First-principles data

Task: estimate the r2SCAN+rVV10 result for the reaction O-[C5H15N2Si]* + HfCl4 → O-HfCl3* + [C5H15N2Si]Cl at a full inhibitor layer of tris(dimethylamino)(methyl)silane (bound by SiMe(NMe2)3 + H* → SiC5H15N2* + C2H7N; 1.4 per nm²) on a-SiO2 (4.1 OH/nm²) (1.45 nm² cell) (remark: not checked against measurements; an unconfirmed saddle; one patch of a glass that a learned potential made; other bonds change too; the slab has a lower form).
Answer: transition-state energy (relative to the separated reactants) 0.63 eV and activation barrier (from the adsorbed state) 1.49 eV

Q: What does r2SCAN give for N in an interstitial position (N_i) in α-Al2O3 (R-3c, No. 167) (charge 0, C1 symmetry, atom: the defect's N, with 1 O and 3 Al as neighbours)?
A: The single-atom (Einstein) wavenumber (stiffest axis, with all other atoms held) is 987 cm-1, the single-atom (Einstein) wavenumber (middle axis, with all other atoms held) is 742 cm-1 and the single-atom (Einstein) wavenumber (softest axis, with all other atoms held) is 438 cm-1.

Q: What does HSE06 give for Pd on the Si site (PdSi) in 4H-SiC (P63mc, No. 186) (in its lowest form at each charge) (remark: not checked against measurements)?
A: The transition level above valence band (0/-1) is 1.56 eV, the pressure coefficient of the transition level's height above the valence band (0/-1) is 7 meV/GPa and the pressure coefficient of the transition level's depth below the conduction band (0/-1) is -5 meV/GPa.

Q: What does optB88-vdW//rev-vdW-DF2 give for CH2C(O)CHNC(ads) → CH2C(CH)O(ads) + CN(ads) on Cu(111) (remark: not checked against measurements)?
A: The reaction energy (each species adsorbed separately) is 0.38 eV.